Task: estimate the HSE06//r²SCAN+rVV10 result for the removal of one surface atom as NH3(g) on AlN(10-10), with one F on each top Al and one H on each top N, after adsorbing 8.6 HF per nm² (in-plane supercell area: 0.93 nm2) (remark: not checked against measurements; a rebuilt layer, which a real surface needn't reach; an upper bound).
Answer: E_rem, lowest value among the sites found, any ligands sourced from the surface 1.54 eV

Q: What does DFT-r2SCAN give for Cu diffusion along the Σ5 (310)[001] symmetric tilt grain boundary in fcc Au (remark: this method missed its lab check)?
A: The energy penalty for substitutional occupancy by Cu relative to its most stable state there is 0.00 eV, the ΔE(Cu_Au–V_Au) vs. the lowest-energy Cu configuration there is 0.40 eV and the energy penalty for Cu as an interstitial or interstitialcy relative to its most stable state there is 0.36 eV.

Q: What does r²SCAN+rVV10 give for N2H4 adsorbed on Si-CH3-terminated a-SiO2 (4.1 Si-CH3 nm⁻²) (non-dissociative adsorption, θ = 0.69 nm⁻²) (remark: one small patch, and a learned potential made the glass)?
A: The net charge of the adsorbed species by Bader partitioning is 0.01 e and the adsorbate-induced shift of the vacuum level is 0.29 eV.

Q: What does harmonic transition-state theory on rev-vdW-DF2 give for the reaction Rh(acac)(cod)* → Rh(acac)* + cod* on Rh(211) (acac: acetylacetonate, cod: 1,5-cyclooctadiene) (remark: this method missed its lab check on barriers; only an estimate, as no saddle converged)?
A: The log₁₀ of the forward rate constant kf (s⁻¹) at 200 °C is 1.4, the log₁₀ of the forward rate constant kf (s⁻¹) at 300 °C is 3.7, the log₁₀ of the forward rate constant kf (s⁻¹) at 400 °C is 5.4, the 300 °C reverse rate constant per site at unit coverages, log10(k/s⁻¹) is -7.6 and the log10 γ at 300 °C, γ = reaction probability per gas-surface collision is 0.0.

Q: What does DFT-PBEsol give for rock salt AlN with Zn on 8.33% of the cation sites and O on 8.33% of the anion sites (stress-free, one quasi-random Al44Zn4N44O4 cell) (remark: the same calculation in HSE06 missed its lab check)?
A: The calculated bandgap energy (counting any defect levels) is 4.04 eV.

Task: estimate the r²SCAN with HSE06 band edges result for interstitial Ni in GaP (under the most favourable growth conditions for the dopant, Δμ_Ni = -0.46 eV relative to the elemental phase) (remark: a lower state may be missing; not checked against measurements).
Answer: energy of formation for net charge +2 with the electron chemical potential at the VBM 1.56 eV, energy of formation for net charge +1 with the electron chemical potential at the VBM 1.39 eV, energy of formation for net charge 0 with the electron chemical potential at the VBM 1.86 eV, energy of formation for net charge -2 with the electron chemical potential at the VBM 7.34 eV and ΔHf (EF = E_VBM + Eg/2) 1.86 eV

Q: What does HISS give for interstitial O in amorphous Ga-Zn oxide (Ga:Zn = 1:2) (at a site where it rests at charge 0 as a peroxide ion, with O bonded to Ga at 1.95 Å, Zn at 2.07 Å, Zn at 2.25 Å, and O bonded to Zn at 2.07 Å, Zn at 2.09 Å) (remark: a learned potential made the glass; not checked against measurements, and a related check on crystals missed; a single hole may be bound too weakly; one site in one model)?
A: The (0/-) thermodynamic transition level below the conduction band edge is 1.86 eV, the (-/2-) thermodynamic transition level below the conduction band edge is 2.15 eV, the acceptor ionization energy (0/-) is 1.80 eV and the (-/2-) thermodynamic transition level above the valence band edge is 1.51 eV.

Q: What does ωB97M-V//ωB97X-D3(BJ) give for formation of the WCl5⁻ product ion from gas-phase WCl5(AsH3)⁻ by AsH3 loss (remark: not checked against measurements; far from the other functionals)?
A: The energy change on dissociation at 0 K is 0.43 eV.

Task: estimate the DFT-r2SCAN result for an H atom (neighbours Zn at 2.20 Å (which has 4 O), In at 2.25 Å (5 O); nearest O at 1.83 and 2.63 Å; H at 0.787 Å) at an O vacancy holding two H (charge +1; as H2; the missing O was bonded to 2 In and 2 Zn; nearest metals In at 2.1 Å, Zn at 2.3 Å, In at 2.6 Å, Zn at 3.0 Å and Ga at 3.4 Å) in amorphous In-Ga-Zn oxide (In:Ga:Zn = 1:1:2) (remark: a learned potential made the glass; it may ionize in a larger cell; this form is never the stable one in HSE06).
Answer: Ns↑ − Ns↓ in the atom's PAW sphere 0.033 electrons

Task: estimate the r²SCAN+rVV10 result for monoclinic P21/c ZrO2 with 6.25% cation-site Ga doping and 1.56% of O sites vacant for charge compensation (Zr30Ga2O63 SQS supercell, one configuration, matched to the polar phase's (001) plane at 0% biaxial strain, own lowest-energy orientation).
Answer: mass density ρ 5.809 g/cc and effective frequency of the polar phonons 345 cm-1

Q: What does DD-RSH-CAM give for interstitial Cr in AlAs?
A: The shortest Cr–As bond length, q = +2 is 2.49 Å and the shortest Cr–As bond length, q = +1 is 2.55 Å.

Q: What does r²SCAN+rVV10 give for the ligand transfer F* + GaCl3 → Cl* + GaFCl2, which hands Cl to a top Zr atom (originally bonded to 5 F and 3 O) on fluorinated monoclinic ZrO2(-111), with 18.0 F per nm² (1.33 nm² cell) (remark: other bonds change too; the starting site has a lower form; the surface is metastable, as it has a lower form)?
A: The qTS(Zr) of the reacting atom (Bader) is 2.72 e, the qTS(F) of the reacting atom (Bader) is -0.75 e, the qTS(Ga) of the reacting atom (Bader) is 1.82 e and the qTS(Cl) of the reacting atom (Bader) is -0.59 e.